Q: What does PET-OMAD-S (machine-learned potential) give for VTa4HfC6 (P-3m1) (remark: without LO-TO splitting)?
A: The highest-frequency Γ mode without LO–TO splitting is 696 cm^-1.

Q: What does PBEsol give for NaKSeO4 (I-4) (remark: without LO-TO splitting)?
A: The highest-frequency Γ mode without LO–TO splitting is 841 cm^-1.

Task: estimate the r²SCAN result for EuAgSF (P4/nmm) (remark: without LO-TO splitting).
Answer: highest-frequency Γ mode without LO–TO splitting 298 cm^-1

Q: What does HSE06 give for Ru3Al (Fm-3m) (keeping the Fe3Al lattice) (remark: without LO-TO splitting)?
A: The highest-frequency Γ mode without LO–TO splitting is 344 cm^-1.